Calculated properties

BeGeN2 [I-42d], +0.8% biaxial strain in the (100) plane by DFT-PBEsol => lowest Γ-point phonon frequency excluding acoustic modes (imaginary reported as negative) 253.3 cm-1, direction-averaged lattice contribution to the thermal conductivity at room temperature 76.45 W/m·K, 300 K lattice thermal conductivity (LTC) transverse to the c axis 72.20 W/m·K, phonon thermal conductivity along the c-axis at room temperature 84.95 W/m·K, orientation-averaged phonon thermal conductivity at room temperature for isotopically pure material 93.81 W/m·K
In2Na2SeTe3 [C2, no. 5] by optPBE-vdW => transverse wave speed cT in a polycrystalline solid 1.187 km s⁻¹, Debye temperature from elastic wave velocities 119.3 K
ZnPdCa2P2 [P-6m2, no. 187] by SCAN => volume per atom 20 Å^3/atom
HfTiCu [I4mm] by PET-MAD-S 1.6 (machine-learned potential) (remark: without LO-TO splitting) => highest phonon wavenumber at q = 0 (without LO–TO splitting) 237 cm-1
Nb5MoN6 [P-62m, no. 189] by DFT-r2SCAN => ΔEf -1.2 eV atom⁻¹
ordered PbSe0.5Te0.5 [Pmm2, no. 25], uniaxially strained by +0.8% along [010] by PET-MAD-S 1.6 (machine-learned potential) => ΔE vs. the undeformed cell 0.552 meV/atom, axial stress under uniaxial loading (tensile positive) 0.689 GPa
AsGa2Al2N5 [R3m, no. 160] by DFT-r2SCAN => near-Fermi-level density of states (DOS, window half-width ≈ 0.2 eV) 0.470 states/eV per atom
La3FeIn [P4mm] by r2SCAN+rVV10 => near-Fermi-level density of states (DOS, window half-width ≈ 0.2 eV) 0.803 states/eV per atom
Ga3InP3Sb [Pm, no. 6], +4.5% shear, axes [010] and [100] by MACE-MPA-0 (machine-learned potential) => ΔE vs. the undeformed cell 4.998 meV/atom, shear stress 1.446 GPa
GeSi3C3Sn [Amm2] by PET-OMat-S (machine-learned potential) => ΔEf 0.2 eV atom⁻¹
Co2YP2 [Fmmm, no. 69] by PBEsol+SOC => total magnetic moment per atom 0.3 μB per atom
Ta4Hf4Se3S [I4mm, no. 107] by HSEsol => calculated energy band gap 0.0 eV